At the rev-vdW-DF2 level, Ir(MeCp)(cod) adsorbed on Ir(111) (cod: 1,5-cyclooctadiene) shows a minimum adsorbate–surface C–Ir distance of 2.11 Å, a max. Ir-C bond length (adsorbate) of 2.35 Å, a maximum C-C bond length within the adsorbate of 1.54 Å, an Ir–H bond distance in the adsorbate of 1.94 Å and a C–H bond distance in the adsorbate of 1.27 Å. According to r2SCAN-D4/SMD//B3LYP-D4 with no outer waters, the aqueous conversion of [Ni(C2H7NO)2(H2O)2]²⁺ (octahedral, triplet, ligand bound by 2 alcohol OH and 2 amine N, protonated at coordinated alcohol O ×2) to [Ni(C2H7NO)2(H2O)3]²⁺ (octahedral, triplet, ligand bound by 2 alcohol OH and 1 amine N, protonated at coordinated alcohol O ×2) (balanced by liquid water; ligand, in any protonation state: ethanolamine) (remark: not checked against measurements) has a ΔG°(25 °C) of 28.3 kJ mol⁻¹. According to ωB97M-V/C-PCM//B3LYP-D4, the hydrolysis of the Si–O bond of Si(CH3)2(OH)-OSiH3 (a low-k organosilicate cluster model) in aqueous solution (3 further explicit waters, in pure water, associative path) (remark: this method missed its lab check; in ωB97M-V/SMD it lies below a neighboring minimum, so is no barrier from that side) has a free energy of TS1 with respect to the isolated reactants at 25 °C (Si–O formation with 2 H transfers) of 127.1 kJ mol⁻¹ and a G_rel of the second TS (Si–O bond rupture with 2 H transfers, 25 °C, isolated reactants = 0) of 137.2 kJ mol⁻¹. According to DFT-r2SCAN, an O atom (bonded to 2 In and 1 Zn at 1.90 to 2.11 Å) in low-density a-InGaZnO4 (ρ = 4.75 g/cm³) (defect-free, quenched sample 1) (remark: such values missed their lab check; a learned potential made the glass) has a C_Q(¹⁷O) of 5.36 MHz and a quadrupolar asymmetry parameter η_Q of 0.56. According to transition-state theory on optB88-vdW//r2SCAN+rVV10, the reaction O-[C3H9Si]* + HfCl4 → O-HfCl3* + [C3H9Si]Cl at a full inhibitor layer of (dimethylamino)trimethylsilane (bound by SiMe3(NMe2) + H* → SiC3H9* + C2H7N; 3.4 per nm²) on a-TiO2 slab with 4.1 surface OH per nm² (1.46 nm² cell, gas at 10 Pa) (remark: not checked against measurements; from a constrained structure, not a true saddle; includes a rearrangement of the surface; one patch of a glass that a learned potential made; the top may be a constrained point on the way into the layer; with estimated vibrations) has a lg(k_rev/s⁻¹), T = 250 °C of 2.3. According to scalar-relativistic PBE0, the isolated neutral F–I diatomic system (lowest electronic state found, relative to the separate atoms) (remark: not checked against measurements) has a V(r = 0.5 Å) of 934.3 eV, a V(r = 0.6 Å) of 531.7 eV, a V(r = 0.7 Å) of 323.4 eV, a V(r = 0.8 Å) of 203.0 eV, a V(r = 0.9 Å) of 125.2 eV and a V(r = 1 Å) of 74.68 eV. According to RPBE//rev-vdW-DF2, NiCp adsorbed on Al/Ni-terminated NiAl(110) precovered with 12.2 Al per nm² (1.64 nm² cell) (remark: the same calculation in rev-vdW-DF2 missed its lab check on clean surfaces; the clean surface's cell may differ in width; it binds differently on the clean surface) has an adsorption energy relative to that on the clean surface (positive = destabilized) of -0.50 eV. At the r2SCAN+rVV10//rev-vdW-DF2 level, Mo(C6H6)2 adsorbed on Mo(110) precovered with 4.6 H per nm² (1.75 nm² cell) (remark: the same calculation in rev-vdW-DF2 missed its lab check on clean surfaces) shows an adsorption energy E_ads (negative = bound) of -2.22 eV and an adsorption energy relative to that on the clean surface (positive = destabilized) of 0.06 eV.